Pt4Al3In3 (Cm)
functional: DFT (PBEsol)
E_f: -0.71 eV atom⁻¹